Calculated properties

According to DFT (r2SCAN), SrMgAg2Sn2 (P-3m1) has a D(E_F) of 0.42 per eV per atom.

According to r2SCAN+rVV10, ordered In0.75Ga0.25Sb (I-42m) has a conduction-band effective mass of 0.02 m_e.

At the r2SCAN+rVV10 level, C12H16CoN2O8 (Imm2) shows a Co-site V_zz of -22.8 ×10²¹ V/m², an EFG asymmetry parameter η at the Co site of 0.11, a Co quadrupolar coupling constant C_Q (absolute value) of 231 MHz and a highest ν_NQR(Co) of 49.5 MHz.

At the DFT (r2SCAN) level, B-type samarium sesquioxide shows a m_e* (15° from [10−1]) of 0.76 m_e, a m_e* (12° from [101]) of 1.6 m_e and an electron m* (∥ b) of 2.4 m_e.

According to r2SCAN+rVV10, C4H3BrO4 (P-1) has a mean atoms-in-molecules (AIM) basin volume for C of 7.5 Å3, a mean atoms-in-molecules (AIM) basin volume for H of 2.9 Å3, a mean atoms-in-molecules (AIM) basin volume for O of 16.1 Å3 and a mean atoms-in-molecules (AIM) basin volume for Br of 33.0 Å3.

At the DFT (r2SCAN) level, Sc3C2F (Immm) shows a CIELAB lightness of 64, an a* coordinate in CIELAB color space of 0.00, a color parameter b* of 4 and a chroma C* of 4.

According to DFT (r2SCAN), Rh3Se8 (R-3) has an absorptive part of the interband relative permittivity at 3 eV of 17 and an absorptive part of the interband relative permittivity at 5 eV of 8.0.

At the DFT (r2SCAN) level, Zr2CuAu (Pmma) shows a real part ε_1 of the complex permittivity for 633 nm light of 11 and an imaginary part of the dielectric constant at a wavelength of 633 nm of 23.

At the DFT (r2SCAN) level, RbPt4O8 (R-3m) shows a DOS at E_F with SOC of 0.55 per eV per atom and a binding energy per atom relative to free atoms (SOC included) of 4.12 eV/atom.

At the DFT (r2SCAN) level, Sr2AlO3Cl (P4/nmm) shows a m_h (∥ ab) of 0.94 m_e.

According to DFT (r2SCAN), KNa3Ag2As2 (Pm) has an electron m* (∥ b) of 0.17 m_e, a m_e* (13° from [101]) of 0.36 m_e and a m_e* (16° from [10−1]) of 0.57 m_e.

At the DFT (r2SCAN) level, TaRuIrGa (I-4m2) shows an absorptive part of the interband relative permittivity at 0.5 eV of 2.2, an absorptive part of the interband relative permittivity at 0.75 eV of 2.2, an absorptive part of the interband relative permittivity at 1 eV of 3.5, an absorptive part of the interband relative permittivity at 1.25 eV of 6.6, an absorptive part of the interband relative permittivity at 1.5 eV of 10 and an absorptive part of the interband relative permittivity at 2 eV of 20.

According to DFT (r2SCAN), Sc4CNS2 (P2/m) has a mean Bader charge on scandium atoms of 1.76 e, a mean Bader charge on carbon atoms of -2.21 e, a mean Bader charge on nitrogen atoms of -1.95 e and a mean Bader charge on sulfur atoms of -1.43 e.

According to DFT (r2SCAN), NdCrAsO (P4/nmm) has an As quadrupolar coupling constant C_Q (absolute value) of 14.7 MHz, a highest ν_NQR(As) of 7.35 MHz, an O-site V_zz of 1.13 ×10²¹ V/m², an EFG asymmetry parameter η at the O site of 0.00, an O quadrupolar coupling constant C_Q (absolute value) of 0.698 MHz and a highest ν_NQR(O) of 0.210 MHz.

At the r2SCAN+rVV10 level, Rb2MnCr2Se6 (C2/m) shows a Rb 4p electron count per atom (filled states) of 6.0, a centroid of the occupied Rb 4p PDOS (E_VBM = 0) of -11.67 eV, a Mn 3d electron count per atom (filled states) of 5.3, a centroid of the occupied Mn 3d PDOS (E_VBM = 0) of -3.58 eV, a Cr 3d electron count per atom (filled states) of 4.7 and a centroid of the occupied Cr 3d PDOS (E_VBM = 0) of -2.16 eV.

At the DFT (r2SCAN) level, MgNiAl9 (P63/mmc) shows a plasma frequency ω_p of 5.16 eV, a root-mean-square Fermi velocity of 7.63 ×10⁵ m/s, a λ × ρ_0 of 15.1 ×10⁻¹⁶ Ω m², a plasma frequency along the direction where it is lowest of 5.04 eV, a ħω_p (max) of 5.39 eV and a resistivity scaling figure of merit ρλ for the best axis of 14.1 ×10⁻¹⁶ Ω m².